First-principles data

LuCuS2 in P3m1 by r2SCAN -> largest shear thickness coupling k2 1.7 %, largest clamped film e31f 0.36 C/m², largest harvesting figure 0.95 GPa
Zn2CdMgSe4 in I-42m, #121 by r2SCAN+rVV10 and r2SCAN -> largest shear thickness coupling k2 1.3 %, largest clamped film e31f 0.18 C/m², largest harvesting figure 0.4 GPa
Cr4MnZnSe8 in F-43m, #216 by r2SCAN and HSE06 -> largest shear thickness coupling k2 0.0 %, largest clamped film e31f 0.03 C/m², largest harvesting figure 0.01 GPa
SrGeOS2 in P212121 by r2SCAN -> largest shear thickness coupling k2 0.9 %, largest clamped film e31f 0.16 C/m², largest harvesting figure 0.35 GPa
high-temperature barium metagermanate by r2SCAN -> largest shear thickness coupling k2 0.3 %, largest clamped film e31f 0.17 C/m², largest harvesting figure 0.3 GPa
HgCu2SiSeS3 in Cm, #8 by r2SCAN -> largest shear thickness coupling k2 6.7 %, largest clamped film e31f 0.65 C/m², largest harvesting figure 3.4 GPa
Mo3WTe2Se6 in P3m1, #156 by r2SCAN+rVV10 and r2SCAN -> largest shear thickness coupling k2 0.1 %, largest clamped film e31f 0.11 C/m², largest harvesting figure 0.07 GPa
Fe3MnTe4 in Cm, #8 by r2SCAN+U and HSE06 -> largest shear thickness coupling k2 0.6 %, largest clamped film e31f 0.11 C/m², largest harvesting figure 0.16 GPa
Mn3SiS2F6 in C2 by r2SCAN+U and HSE06 -> largest shear thickness coupling k2 8.7 %, largest clamped film e31f 0.48 C/m², largest harvesting figure 2.7 GPa
ordered Cd0.5Zn0.5S in Pmc2_1, #26 by r2SCAN -> largest shear thickness coupling k2 2.5 %, largest clamped film e31f 0.36 C/m², largest harvesting figure 1.6 GPa
ordered Mg0.8Cd0.2Te in P3m1, #156 by r2SCAN+rVV10 and r2SCAN -> largest shear thickness coupling k2 2.2 %, largest clamped film e31f 0.23 C/m², largest harvesting figure 0.7 GPa
CaFeSnP3O12 in R3c, #161 by r2SCAN+U and HSE06 -> largest shear thickness coupling k2 0.1 %, largest clamped film e31f 0.11 C/m², largest harvesting figure 0.18 GPa